Ba2CoSi2O7 in P-421m, +1.5% shear strain between [110] and [001] by PET-OMat-S (machine-learned potential) -> energy relative to the unstrained cell 0.453 meV/atom, shear stress 0.604 GPa
GeMoSi5W2 in Fmm2, +2.4% biaxial strain in (001), no Poisson relaxation by PET-OMAD-S (machine-learned potential) -> energy relative to the unstrained cell 22.28 meV/atom, mean in-plane stress, positive in tension 10.47 GPa